Q: What does DFT-r2SCAN give for hexagonal H1 Lu1 Se1 [P6̄m2, No. 187]?
A: The Se 4p-band center vs. VBM (occupied states) is -3.08 eV.

Task: estimate the r²SCAN+rVV10 result for monoclinic Cs2 Cu2 Pa1 S4 [C2/m, No. 12].
Answer: Pa 5f-band center vs. VBM (occupied states) -2.05 eV, S 3p orbital occupancy per atom 4.8 and S 3p-band center vs. VBM (occupied states) -4.45 eV

Task: estimate the r²SCAN+rVV10 result for orthorhombic Ba1 Ga2 S2 Te2 [Cccm, No. 66].
Answer: Te 5s-band center vs. VBM (occupied states) -10.26 eV, Te 5p orbital occupancy per atom 4.6, Te 5p-band center vs. VBM (occupied states) -1.71 eV, S 3p orbital occupancy per atom 4.8 and S 3p-band center vs. VBM (occupied states) -2.32 eV

Task: estimate the r²SCAN+rVV10 result for monoclinic At1 Bi1 S1 [P2₁/m, No. 11].
Answer: At 6p-band center vs. VBM (occupied states) -1.44 eV